{"compound": "monoclinic AlYN2", "space_group": "P2/m, no. 10", "method": "PET-MAD-S 1.6 (machine-learned potential)", "bulk modulus B [GPa]": 174}